coherent, periodic multilayer of rock-salt-type MgO and BeO with layers parallel to (111), space group P21/m, 4 then 2 cation planes repeated, stress-free, pseudocubic axes c ≥ b ≥ a by PBEsol on r²SCAN+rVV10 geometries (remark: this method missed its lab check) → electronic dielectric constant along a 3.09, b-axis optical permittivity 3.09, high-frequency dielectric constant along c 3.10
a (001) superlattice of rock-salt MgO and ZnO, 2 and 1 cation planes in turn, stress-free, space group I4/mmm, pseudocubic axes a ≤ b by PBEsol (remark: the same calculation in PBEsol on the r2SCAN+rVV10 structure missed its lab check) → electronic dielectric constant along a 3.88, b-axis optical permittivity 3.88, high-frequency dielectric constant along c 3.78
SrHfO₃ (perovskite, 8 f.u.) with 1 Mg-for-Hf and 1 W-for-Hf substitutions, zero-stress geometry in P1̄, lowest-energy atomic arrangement found, axes chosen so that a_pc ≤ b_pc ≤ c_pc by PBEsol on r²SCAN+rVV10 geometries (remark: this method missed its lab check) → electronic dielectric constant along a 4.53, b-axis optical permittivity 4.55, high-frequency dielectric constant along c 4.51
CaTiO₃ in the perovskite structure with 4 Nd and 4 Al substituting for Ca and Ti, respectively, per 8 f.u., single SQS, zero stress, space group P1, pseudocubic axes with a ≤ b ≤ c by LDA (remark: the same calculation in PBEsol on the r2SCAN+rVV10 structure missed its lab check) → electronic dielectric constant along a 5.16, b-axis optical permittivity 5.18, high-frequency dielectric constant along c 5.25
Ruddlesden-Popper Sr5Ti4O13 with 2 Ba for Sr in 2 formula units, lowest arrangement found, stress-free, space group Cm, the ideal Ruddlesden-Popper cell's axes a ≤ b by PBEsol on r²SCAN+rVV10 geometries (remark: this method missed its lab check) → electronic dielectric constant along a 5.91, b-axis optical permittivity 5.91, high-frequency dielectric constant along c 5.71
coherent, periodic multilayer of rock-salt-type MgO and ZnO with layers parallel to (110), 2 and 2 cation planes in turn, stress-free, space group Pmmn, pseudocubic axes a ≤ b by PBEsol (remark: the same calculation in PBEsol on the r2SCAN+rVV10 structure missed its lab check) → electronic dielectric constant along a 4.04, b-axis optical permittivity 4.04, high-frequency dielectric constant along c 4.22
BaZrO₃ (perovskite, 8 f.u.) with 1 La-for-Ba and 1 Li-for-Ba substitutions, most stable configuration found, stress-free, Pm symmetry, pseudocubic setting (a ≤ b ≤ c) by PBEsol on r²SCAN+rVV10 geometries (remark: this method missed its lab check) → electronic dielectric constant along a 4.90, b-axis optical permittivity 4.89, high-frequency dielectric constant along c 4.86
BaZrO₃ (perovskite, 8 f.u.) with 1 Ga-for-Zr and 1 Ta-for-Zr substitutions, zero-stress geometry in P4/m, lowest-energy atomic arrangement found, axes chosen so that a_pc ≤ b_pc ≤ c_pc by PBEsol (remark: the same calculation in PBEsol on the r2SCAN+rVV10 structure missed its lab check) → electronic dielectric constant along a 4.97, b-axis optical permittivity 4.97, high-frequency dielectric constant along c 4.98